- O interstitial near the amorphous Al2O3/amorphous SiO2 interface, 4.7 Å into the amorphous Al2O3 from interface 1, bonded to 2 Al + 1 O at charge +1, bonded to 3 Al at charge -2: r2SCAN (remark: one site in one model; one charge is only metastable; the glass itself may hold the carrier; includes a wider rearrangement of the stack; its depth differs with its charge; the same calculation in HSE06 missed its lab check) ε(+1/0) − E_VBM, a-Al2O3 -0.64 eV